Q: What does DFT-HSE06 give for MgCdZn<sub>4</sub>Te<sub>6</sub> (space group P3m1)?
A: The calculated energy gap is 1.88 eV.

Q: What does DFT-r2SCAN give for In<sub>3</sub>Al<sub>5</sub>P<sub>6</sub>Sb<sub>2</sub> (space group R3m)?
A: The calculated energy gap is 0.00 eV.

Task: estimate the B3LYP result for Cd<sub>2</sub>SnGeN<sub>4</sub> (space group I-4).
Answer: calculated energy gap 1.47 eV

Q: What does DFT-PBEsol give for δ-Al3Ni2 (space group P-3m1) (+1.5% shear strain between [0001] and [11-20])?
A: The calculated energy gap is 0.00 eV.

Q: What does DFT-HSE06 give for Al7P2Sb5 (space group R3m)?
A: The calculated energy gap is 0.92 eV.

Task: estimate the DFT-HSE06 result for wurtzite CdS (space group P6<sub>3</sub>mc) (+2% uniaxial strain along [11-20], other dimensions held).
Answer: calculated energy gap 1.92 eV
As measured, unstrained CdS (wurtzite, P63mc) has a band gap of 2.5 eV (bulk).

Q: What does B1WC give for Zn<sub>3</sub>SnTe<sub>4</sub> (space group I-42m)?
A: The calculated energy gap is 0.85 eV.

Q: What does PBE0 give for Ca2SnO4 (space group Cmce)?
A: The calculated energy gap is 5.52 eV.
In experiments on Ca2SnO4 (Pbam), the band gap is 5.05 eV.

Q: What does SOGGA give for KRbLaYTe<sub>4</sub> (space group P2/m)?
A: The calculated energy gap is 1.25 eV.

Q: What does N12-SX give for ordered Mg<sub>0.5</sub>Zn<sub>0.5</sub>Ag (space group Fm-3m)?
A: The calculated energy gap is 0.00 eV.

Task: estimate the DFT-HSE06 result for CaPdAlSi<sub>2</sub> (space group I-4m2) (+3.6% biaxial strain in the (100) plane, other dimensions held).
Answer: calculated energy gap 0.00 eV

Task: estimate the DFT (LDA) result for Zn<sub>4</sub>SSe<sub>2</sub>Te (space group I-42m) (-3% uniaxial strain along [001]).
Answer: calculated energy gap 1.23 eV

Task: estimate the r2SCAN+rVV10 result for SnO<sub>2</sub> (space group Ibam) (at 6 GPa).
Answer: calculated energy gap 1.15 eV
As measured, SnO2 (P42/mnm) at ambient pressure has a band gap of 3.6 eV (bulk).

Q: What does DFT-HSE06 give for PtAl<sub>3</sub> (space group P-3m1) (on the lattice of CuAl3)?
A: The calculated energy gap is 0.00 eV.

Q: What does DFT-HSE06 give for Ni<sub>5</sub>Al (space group Cmmm)?
A: The calculated energy gap is 0.00 eV.

Q: What does LAK give for NaLaIn2Br6 (space group R3)?
A: The calculated energy gap is 3.64 eV.

Q: What does DFT-HSE06 give for MnCo2Zn4 (space group R-3m)?
A: The calculated energy gap is 0.00 eV.

Task: estimate the AM05 result for Ce<sub>3</sub>GaN (space group Pm-3m).
Answer: calculated energy gap 0.00 eV

Q: What does DFT-PBEsol give for ordered Ta<sub>1.5</sub>Nb<sub>0.5</sub>Mo (space group P4/mmm)?
A: The calculated energy gap is 0.00 eV.

Q: What does DFT-HSE06 give for Ta<sub>4</sub>NbCN<sub>4</sub> (space group P3m1)?
A: The calculated energy gap is 0.00 eV.

Task: estimate the DFT-HSE06 result for NaGaSe<sub>2</sub> (space group P-3m1).
Answer: calculated energy gap 1.66 eV

Task: estimate the DFT (LDA) result for AlZn<sub>2</sub>SbSO<sub>5</sub> (space group P1) (on the lattice of ScZn2SbSO5).
Answer: calculated energy gap 0.42 eV

Task: estimate the DFT-PBEsol result for In<sub>4</sub>Bi<sub>3</sub>SbS<sub>12</sub> (space group Pm).
Answer: calculated energy gap 1.30 eV

Q: What does DFT-HSE06 give for Ga<sub>2</sub>AlPSb<sub>2</sub> (space group Imm2)?
A: The calculated energy gap is 0.93 eV.